At the PBEsol level, MgHg₂Pb₂Te₅ (No. 44) shows a formation energy of -0.24 eV/atom. At the PBEsol level, Nb₄Al₂BC (No. 149) shows a density of states within about 0.4 eV of the Fermi level of 0.352 states/eV per atom. According to MN15, Bi2Ge2S7 (C2/m) has an onset of strong absorption (10 per μm) of 3.462 eV, a reflectance at 589 nm of 21.92 %, a refractive index at 589 nm of 2.761, an extinction coefficient at 589 nm of 0.000, a refractive index at 193 nm of 2.311 and an extinction coefficient at 193 nm of 1.781. According to HSEsol+SOC, 2H-TaS₂ (No. 194) (+2.4% [1-100] uniaxial strain, lateral dimensions fixed) has a calculated band gap of 0.00 eV. According to PBEsol, MgCdZnHgTe₄ (No. 25) (+2% [010] uniaxial strain, lateral dimensions fixed) has a hole mass (harmonic mean over directions) of 0.163 m_e, an energy relative to the unstrained cell of 2.462 meV/atom and a uniaxial stress, positive in tension of 1.308 GPa. At the r²SCAN level, Ag₇Zn₃ (No. 12) ((001) plane strained biaxially by -2%) shows a lattice constant a of 9.360 Å, a lattice constant b of 2.826 Å, a lattice constant c of 12.42 Å, a density of 9.801 g/cm³, a mean distance to the nearest neighbour of 2.755 Å and a shortest distance from Ag to its first shell of neighbours of 2.720 Å. At the vdW-DF-C09 level, AlB₅N₆ (No. 156) ((10-10) plane strained biaxially by -1.2%) shows a calculated band gap of 3.30 eV. According to HSE12s, CoRuAgCu (No. 25) (remark: doubtful: it relaxed to a cell whose proportions differ from the given one's by over 8%) has a density of states within about 0.2 eV of the Fermi level of 0.372 states/eV per atom, a spin polarisation near the Fermi level of -40.03 % and a largest spin moment on one atom of 2.612 μB. According to r2SCAN+rVV10, In₂ZrCl₆ (No. 148) (fixed In₂ZrBr₆ cell) has a hole mass (harmonic mean over directions) of 1.060 m_e. At the PBEsol level, MnCoCd₂ (No. 123) shows a density of states within about 0.2 eV of the Fermi level of 0.753 states/eV per atom, a mean Fermi velocity of 3.332 10⁵ m/s, a spin polarisation near the Fermi level of -55.52 %, a largest spin moment on one atom of 3.510 μB, a magnetocrystalline anisotropy per volume (positive for an easy axis) of -0.222 MJ/m³ and an orbital moment of the most magnetic element of 0.012 μB. According to LDA, AuAlSe2 (I-42d) (remark: without LO-TO splitting) has a highest zone-center phonon of 358 cm-1. According to TM, Ba₃GaO (No. 221) has a density of states within about 0.2 eV of the Fermi level of 0.985 states/eV per atom.